Formula & Symmetry & Case & Method & Result \\
\hline
MnNi5 & P-62m & -2.25% biaxial strain in the (0001) plane & mBEEF & DOS near E$_{F}$ (about ±0.2 eV) 0.765 states/eV per atom; electron spin polarization in an energy window around E$_{F}$ -60.65 %; maximum local spin moment 3.530 μ_B \\
NiSi & Pmmn & +3.6% shear strain between [100] and [001] & vdW-DF-cx & DOS near E$_{F}$ (about ±0.2 eV) 0.281 states/eV per atom; average Fermi velocity 5.825 10⁵ m/s \\